DD-PBE0 on HSE06 geometries run on α-aluminum(III) oxide, complex of interstitial copper and carbon replacing oxygen (Cu_i–C_O), charge +1, spin 1, about C1 symmetry, nucleus: Al with 5 O at 1.84 to 2.10 Å and 1 C at 1.97 Å, 1.97 Å from the atom with the most spin finished: ²⁷Al nuclear quadrupole coupling constant (NQCC) = -9.90 MHz, spin-up minus spin-down electron count in the atom's Voronoi cell = 0.034 electrons
DFT-HSE06 run on wurtzite aluminium nitride, complex of germanium replacing aluminum and gallium replacing aluminum (GeAl–GaAl), charge 0, spin 1/2, about Cs symmetry, nucleus: Al with 4 N at 1.86 to 1.89 Å, 3.19 Å from the atom with the most spin (remark: this charge is never the stable one) finished: ²⁷Al nuclear quadrupole coupling constant (NQCC) = 1.82 MHz, EFG asymmetry (Vxx − Vyy)/Vzz = 0.52, spin-up minus spin-down electron count in the atom's Voronoi cell = 0.015 electrons, s-orbital spin population in the atom's PAW sphere = 0.002 electrons, p-projected spin magnetization within the atom's PAW sphere = 0.004 electrons, d-projected spin magnetization within the atom's PAW sphere = 0.002 electrons